With r2SCAN meta-GGA, we obtain for the 11 O atoms (those within 4 Å of the defect) at an O vacancy (charge +2; the missing O was bonded to 2 Ga and 1 Zn; nearest metals Ga at 2.3 Å, Zn at 2.4 Å, Ga at 2.6 Å, Ga at 3.5 Å and Ga at 3.6 Å) in amorphous indium gallium zinc oxide with an atomic ratio of In:Ga:Zn = 1:4:1 (remark: not checked against measurements; a learned potential made the glass; without the cell's charged background, about 0.2 eV higher per unit of positive charge) a mean initial-state O 1s core-level shift (CLS) in binding energy vs. the same atoms without the defect of 0.28 eV.
With r2SCAN meta-GGA, we obtain for the 11 non-hydroxyl O atoms (those within 4 Å of the defect) at interstitial H (charge +1; as a hydroxyl; nearest metals In at 2.6 Å, In at 2.6 Å, In at 2.6 Å, In at 2.8 Å and In at 3.4 Å) in amorphous indium zinc oxide with an atomic In:Zn ratio of 5:1 (remark: not checked against measurements; a learned potential made the glass; without the cell's charged background, about 0.2 eV higher per unit of positive charge) a mean initial-state O 1s core-level shift (CLS) in binding energy vs. the same atoms without the defect of 0.11 eV.
With r2SCAN meta-GGA, we obtain for the 12 non-hydroxyl O atoms (those within 4 Å of the defect) at interstitial H (charge +1; as a hydroxyl; nearest metals Ga at 2.3 Å, Ga at 2.4 Å, Ga at 2.5 Å, Ga at 2.6 Å and Ga at 3.4 Å) in amorphous Ga-Zn oxide (Ga:Zn = 5:1) (remark: not checked against measurements; a learned potential made the glass; includes a lasting rearrangement of the glass; without the cell's charged background, about 0.2 eV higher per unit of positive charge) a mean initial-state O 1s core-level shift (CLS) in binding energy vs. the same atoms without the defect of 0.15 eV.
With r2SCAN meta-GGA, we obtain for the 12 non-hydroxyl O atoms (those within 4 Å of the defect) at interstitial H (charge -1; as a hydroxyl; nearest metals Zn at 2.4 Å, Zn at 2.5 Å, Zn at 2.6 Å, Zn at 2.6 Å and Ga at 3.2 Å) in amorphous gallium zinc oxide with an atomic Ga:Zn ratio of 1:2 (remark: not checked against measurements; a learned potential made the glass; metals trap two of the electrons, and in HSE06 such forms are almost never as stable as charge +1; includes a lasting rearrangement of the glass; without the cell's charged background, about 0.2 eV higher per unit of positive charge) a mean initial-state O 1s core-level shift (CLS) in binding energy vs. the same atoms without the defect of -0.02 eV.
Calculations on the 13 non-hydroxyl O atoms (those within 4 Å of the defect) at interstitial H (charge -1; as a hydroxyl; nearest metals Zn at 2.3 Å, In at 2.5 Å, Zn at 2.6 Å, In at 2.8 Å and In at 2.8 Å) in amorphous indium gallium zinc oxide with an atomic ratio of In:Ga:Zn = 2:1:3 with r2SCAN meta-GGA (remark: not checked against measurements; a learned potential made the glass; it may ionize in a larger cell; metals trap two of the electrons, and in HSE06 such forms are almost never as stable as charge +1; without the cell's charged background, about 0.2 eV higher per unit of positive charge) yield a mean initial-state O 1s core-level shift (CLS) in binding energy vs. the same atoms without the defect of 0.11 eV.
With r2SCAN meta-GGA, we obtain for the 12 non-hydroxyl O atoms (those within 4 Å of the defect) at interstitial H (charge -1; as a hydroxyl; nearest metals In at 2.4 Å, In at 2.7 Å, In at 2.7 Å, In at 3.0 Å and Ga at 3.2 Å) in amorphous indium gallium zinc oxide with an atomic ratio of In:Ga:Zn = 3:1:1 (remark: not checked against measurements; a learned potential made the glass; the structure isn't a minimum in HSE06; it may ionize in a larger cell; metals trap two of the electrons, and in HSE06 such forms are almost never as stable as charge +1; without the cell's charged background, about 0.2 eV higher per unit of positive charge) a mean initial-state O 1s core-level shift (CLS) in binding energy vs. the same atoms without the defect of -0.05 eV.
Calculations on the 102 O atoms in amorphous In-Ga-Zn oxide (In:Ga:Zn = 3:2:1) (defect-free, quenched sample 5) with r2SCAN meta-GGA (remark: not checked against measurements; a learned potential made the glass) yield an initial-state ΔBE(O 1s), avg. of the 13 atoms bonded to 3 In + 1 Ga vs. avg. of all O of -0.01 eV, an initial-state ΔBE(O 1s), avg. of the 8 atoms bonded to 3 In + 1 Zn vs. avg. of all O of -0.10 eV, an initial-state ΔBE(O 1s), avg. of the 8 atoms bonded to 1 In + 2 Ga vs. avg. of all O of 0.13 eV, an avg. O 1s ΔBE vs. overall mean (initial state, 4 sites bonded to 1 In + 2 Ga + 1 Zn) of 0.37 eV and an avg. O 1s ΔBE vs. overall mean (initial state, 8 sites bonded to 1 In + 1 Ga + 1 Zn) of -0.17 eV.
With r2SCAN meta-GGA, we obtain for the 12 O atoms (those within 4 Å of the defect) at an O vacancy holding one H (charge -1; as H on metal; the missing O was bonded to 3 In and 1 Zn; nearest metals In at 2.1 Å, In at 2.1 Å, Zn at 2.2 Å, In at 2.6 Å and Zn at 3.7 Å) in amorphous indium gallium zinc oxide with an atomic ratio of In:Ga:Zn = 10:1:1 (remark: not checked against measurements; a learned potential made the glass; it may ionize in a larger cell; metals trap two of the electrons, and in HSE06 such forms are almost never as stable as charge +1; without the cell's charged background, about 0.2 eV higher per unit of positive charge) a mean initial-state O 1s core-level shift (CLS) in binding energy vs. the same atoms without the defect of -0.16 eV.